Computed values

Crystal  Space group  Case  Theory  Cauchy shear stress at 1.4% shear strain [GPa]  Cauchy shear stress at 3.5% shear strain [GPa]  Cauchy shear stress at 7% shear strain [GPa]  Cauchy shear stress at 10.5% shear strain [GPa]  Cauchy shear stress at 14% shear strain [GPa]  Cauchy shear stress at 17.5% shear strain [GPa]
indium(III) phosphide  F-43m  sheared along [11-2] on the (111) plane with hydrostatic pressure held at 4 GPa, remaining stresses relaxed, stress and strain referenced to the hydrostatically compressed crystal  DFT (r2SCAN)  0.36  0.85  1.57  2.18  2.68  3.06
silicon  Fd-3m  ordered substitutional alloy with C occupying 1/32 of the Si sites, cell formula Si31C, SG I-43m, charge 0, shear plane (111), shear direction [11-2], other σ_ij = 0  RPBE  0.79  1.90  3.58  4.95  6.01  6.66